Computed values

NiCo2Ge2 in No. 187; MACE-MPA-0 (machine-learned potential) (remark: not the ground state); average volume per atom: 13.0 Å³/atom
Tl4Ga4S6TeSe in Cm; PET-OMAD-S (machine-learned potential); average volume per atom: 23.7 Å³/atom